Crystal & Space group & System & Method & Remark & Result \\
\hline
AgK$_2$SbS$_4$ & Pnn2 & Si-on-Sb substitution, in the growth that favours it most & r²SCAN+rVV10 with HSE06 band edges & further charges may be stable & formation energy with Fermi level at valence band top (charge +1) 1.11 eV; formation energy with Fermi level at valence band top (charge 0) 0.51 eV; formation energy with Fermi level at valence band top (charge -1) 1.27 eV \\
α-ZnP$_2$O$_6$ & - & (100)-oriented surface, terminated by 2 O, with P and O beneath & r²SCAN & - & surface energy 0.97 J/m² \\